crystal & space group & case & functional & bulk modulus [GPa] \\
\hline
ScNi2B2C & I4/mmm & - & DFT-r2SCAN & 211 \\
RbBiMgNiO6 & P312 & - & r²SCAN+rVV10 & 58 \\
GdYSe$_2$S & #63 & - & r²SCAN+rVV10 & 76 \\
LiYBiSb & P4/nmm & no spin & DFT-r2SCAN & 50 \\
Gd2InGe2 & P4/mbm & - & DFT-r2SCAN & 69 \\
Au8CuMg & No. 83 & - & DFT-r2SCAN & 142 \\
TlTiNbO5 & P21/m & - & r²SCAN+rVV10 & 63 \\
Ni2Be5N2 & Immm & - & DFT-PBE & 154 \\
NaOCN & #43 & - & DFT-PBE & 20 \\
PaOs & #63 & - & DFT-r2SCAN & 180 \\
VAuAl & #194 & no spin & DFT-r2SCAN & 166 \\
RhGe & #194 & - & DFT-r2SCAN & 178 \\
Ti$_2$VAl & #225 & - & DFT-r2SCAN & 120 \\
Ac2ThO4Br2 & I4/mmm & - & r²SCAN+rVV10 & 64 \\
chalcopyrite AgAlS$_2$ & - & - & r²SCAN+rVV10 & 73 \\
YNi$_2$Al$_3$ & #63 & - & DFT-r2SCAN & 112 \\